DFT results

Q: What does r2SCAN give for a (100) slab of monoclinic Sc₂Ta₃Ge₄ in P2₁/c (remark: on (100), next to Sc and Ta)?
A: The r²SCAN co-adsorption energy of adjacent H₂O fragments is -2.58 eV.

Task: estimate the r2SCAN+rVV10 result for PbGe(BO3)2 in R-3.
Answer: ρ 6.05 g/cm3, E_compound − E_competing phases 34 meV per atom and cohesive energy (E_coh) 5.85 eV atom⁻¹